DFT results

With HSE06 band edges on the r2SCAN+rVV10 line-up, we obtain for a short-circuited TaC(111)/ZrO2(001)/TaC(111) capacitor with a polar Pca2_1 film and Ta-terminated electrodes (8 cation planes thick, rock-salt TaC strained to fit the film, abrupt single-domain model, polarization counted from cubic fluorite) (remark: this method missed its lab check) a conduction-band offset from the electrode Fermi level (P away from the interface) of 1.35 eV, an electron SBH at the interface on the head side of the polarization vector of 1.92 eV, a hole injection barrier at the electrode from which the polarization points away of 4.22 eV and a hole SBH at the interface on the head side of the polarization vector of 3.64 eV. With transition-state theory on HSE06-D3(BJ)//r2SCAN+rVV10, we obtain for the etch step (*O)3SiF + H(g) → (*O)2SiF• + *OH (H• breaking the Si-O back bond, from the O side) on amorphous SiO2 (4.1 OH/nm²) (at a site where one Si atom starts bonded to F at 1.58, O at 1.60, O at 1.61, O at 1.63 Å, 1.45 nm² cell) (remark: this method missed its lab check on barriers; one patch of a glass that a learned potential made; one site of one small amorphous model; semilocal DFT tends to lower or remove radicals' barriers; the reference surface relaxed to a lower form; the surface is metastable, as it has a lower form) a log10 of the rate per vacant site in s⁻¹ for barrier crossing from the gas phase, 1 Torr and 25 °C of -21.0, a log10 of the rate per vacant site in s⁻¹ for barrier crossing from the gas phase, 1 Torr and 250 °C of -9.7 and a log10 of the rate per vacant site in s⁻¹ for barrier crossing from the gas phase, 1 Torr and 600 °C of -3.6. With transition-state theory on CCSD(T)//PBE0-D3(BJ), we obtain for the gas-phase reaction MgMe2 + NH3 → MgMe(NH2) + CH4 (remark: not checked against measurements; the barrier from the reactants' complex may be much higher) a common logarithm of the pseudo-unimolecular rate constant in s⁻¹ at 200 °C with the co-reactant at 100 Pa of 1.5, a common logarithm of the pseudo-unimolecular rate constant in s⁻¹ at 300 °C with the co-reactant at 100 Pa of 1.9 and a common logarithm of the pseudo-unimolecular rate constant in s⁻¹ at 400 °C with the co-reactant at 100 Pa of 2.2. Calculations on the reaction Rh(MeCp)(chd)(g) + 12 NH3(g) → Rh(s) + 12 HCN(g) + 39/2 H2(g) (chd: 1,3-cyclohexadiene) with ωB97M-V with measured sublimation enthalpies (remark: this method missed its lab check) yield a ΔrH(298 K) of 21.19 eV. With detailed balance with unit sticking on optB88-vdW//rev-vdW-DF2, we obtain for CH3N(CH3)CH2CHNCH3 adsorbed on Ni/Si-terminated NiSi(111) (remark: the same calculation in rev-vdW-DF2 missed its lab check on binding energies) a log10 of the desorption rate constant in s⁻¹ at 200 °C of -8.8, a log10 of the desorption rate constant in s⁻¹ at 300 °C of -3.7 and a log10 of the desorption rate constant in s⁻¹ at 400 °C of -0.2. Calculations on the gas-phase dissociative ionization e⁻ + Y(OMe) → Y + OCH3⁺ (rearranged) + 2 e⁻ with CCSD(T)//ωB97X-D3(BJ) (remark: not checked against measurements; an atom's spin-orbit lowering may be too small) yield a thermodynamic energy threshold E_thr at 0 K of 12.46 eV. With scalar-relativistic PBE0, we obtain for an isolated Mo⁰–Sb⁰ atom pair (lowest electronic state found, relative to the separate atoms) (remark: not checked against measurements) an energy relative to the separated atoms at R = 1.4 Å of 50.20 eV, an energy relative to the separated atoms at R = 1.5 Å of 33.32 eV, an energy relative to the separated atoms at R = 1.6 Å of 21.86 eV, an energy relative to the separated atoms at R = 1.8 Å of 7.783 eV, an energy relative to the separated atoms at R = 2 Å of 1.567 eV and an energy relative to the separated atoms at R = 2.2 Å of -0.941 eV. Calculations on aluminum interstitial in amorphous AlN (charge 0, mean over cells' lowest sites) with r2SCAN meta-GGA (remark: a learned potential made the glass; charge or spin leaves the guest in some cells) yield a Bader charge of Al of 1.83 e and a net magnetic moment (spin) of 1 Bohr magnetons. Calculations on a capacitor at V = 0 (film: wurtzite GaN (0001), both electrodes: TiN (111) with N termination) (8 cation planes thick, rock-salt TiN strained to fit the film, abrupt single-domain model) with RPBE on r2SCAN+rVV10 geometries (remark: the same calculation in HSE06 missed its lab check; the electrode is strained by up to 6.6%; an electrode reconstructed; sensitive to the k-mesh; in GaN, electron barriers came out too high and hole barriers too low) yield a conduction-band offset from the electrode Fermi level (P away from the interface) of 0.95 eV, an electron SBH at the interface on the head side of the polarization vector of 0.85 eV, a hole injection barrier at the electrode from which the polarization points away of 1.09 eV and a hole SBH at the interface on the head side of the polarization vector of 1.19 eV. With rev-vdW-DF2, we obtain for the SiCl3N(CH3)2* → SiCl2N(CH3)2* + Cl* step on the Ni-terminated δ-Ni2Si(100) slab (axes b < a < c) (remark: this method missed its lab check) an intrinsic activation energy of the surface step, from the adsorbed reactant of 0.33 eV and a transition-state energy referenced to the vapor-phase reactant of -1.11 eV. With PBEsol on HSE06 geometries, we obtain for the model's 4 Si atoms bonded to two O, one Ge and one Si in the Si0.5Ge0.5 in a stack of SiO2 on relaxed Si0.5Ge0.5(001) (remark: atoms' shifts narrowly missed their lab check; one small model of the interface; the alloy is an ordered stand-in; the frozen core made Si's shifts 12% too large in test molecules) a mean initial-state Si 2p binding energy shift relative to the average in the Si0.5Ge0.5 interior of 0.73 eV, a lowest initial-state Si 2p BE shift with respect to the average line position in the Si0.5Ge0.5 interior of 0.55 eV and a highest initial-state Si 2p core-level shift with respect to the mean in the Si0.5Ge0.5 interior of 1.10 eV. Calculations on the reaction ScCp3(g) + 5/2 [AlCl3]2(g) + 8 H2(g) → Al3Sc(s) + 2 AlCp(g) + CpH(g) + 15 HCl(g) with ωB97M(2) with measured sublimation enthalpies and rev-vdW-DF2's formation energy of the solid (remark: the same calculation in ωB97M-V missed its lab check) yield a ΔrH(298 K) of 21.63 eV. With HSE06 on r2SCAN+rVV10 geometries, we obtain for a vacuum-separated ZrO2 (011) slab containing 4 cation planes and constructed from the non-centrosymmetric orthorhombic structure (space group Pca2_1) (polar axis c, bare, faces named by its polarization as cut) (remark: not checked against measurements; the film left that phase as it relaxed, and what it became depends on the search; the k-mesh can miss a band edge) an ionization potential of the positively poled surface of 7.02 eV, an ionization energy of the negative polar surface of 7.02 eV, an electron affinity (positive polarization face) of 1.83 eV, an electron affinity of the negative polar surface of 1.83 eV and a calculated E_gap (counting any surface states) of 5.19 eV. With r2SCAN-D4//ωB97X-D3(BJ), we obtain for gaseous RuOI⁻ (quintet, anion of: iodooxoruthenium) (remark: the singlet is spin-contaminated, so the true gap may differ much) a singlet energy relative to the quintet (without ZPE) of 0.56 eV. With r2SCAN meta-GGA, we obtain for wurtzite GaN with 4.17% Zn and 2.08% Ta on the cation sublattice (stress-free, one quasi-random Ga45Zn2TaN48 cell, uniform polarization reversal through the layered hexagonal structure) (remark: not checked against measurements) a ΔEsw (switching barrier) of 449.3 meV per formula unit, an energy of the polarization-reversed state with respect to the starting state, for a fixed dopant arrangement of 0.7 meV per formula unit and a switched charge density along c divided by two (Ps) of 132.4 μC/cm2. Calculations on a free-standing (100) film of 5 cation layers cut from body-centred tetragonal (P42/mnm) ZnO (indexed on a 5.5 × 5.5 × 3.3 Å cell, bare) with one-shot HSE06 on r2SCAN+rVV10 orbitals and geometries (remark: not checked against measurements) yield a surface energy γ (mean of both faces) of 0.67 J/m², a formation energy E_f with respect to bulk wurtzite (P63mc) of 199.8 meV per cation and an energy of the crystal that it was cut from relative to the bulk wurtzite (P63mc) phase of 50.7 meV per cation.